Crystal & Case & Theory & Remark & Result \\
\hline
4H-SiC & oxygen–silicon defect pair (O_C–Si_C), 4H polytype, charge +1, spin 1/2, on the hexagonal site of C and the quasi-cubic site of C, about Cs symmetry, nucleus: C with 4 Si at 1.88 to 1.89 Å, 4.64 Å from the atom with the most spin & HSE06 & this charge is never the stable one & ¹³C Fermi contact term a 16.1 MHz; ¹³C anisotropic hyperfine parameter b (A∥ = a + 2b) 1.39 MHz; net unpaired spin inside the atomic Voronoi polyhedron 0.015 electrons; s contribution to the site's PAW-sphere spin magnetisation 0.002 electrons; net p-electron spin within the atom's projector augmented-wave sphere 0.007 electrons \\
diamond (C) & magnesium–tin defect pair (Mg_C–Sn_C), charge +2, spin 1, about C3v symmetry, nucleus: C with 3 C at 1.49 to 1.62 Å, 1 Mg at 1.87 Å and 1 Sn at 2.29 Å, 3.1 Å from the atom with the most spin, mean of 3 alike & r2SCAN on HSE06 geometries & probably depends on the cell's size; in a test radical the isotropic part was over 25% off the all-electron value & ¹³C Fermi contact term a 21.4 MHz; ¹³C anisotropic hyperfine parameter b (A∥ = a + 2b) 9.34 MHz \\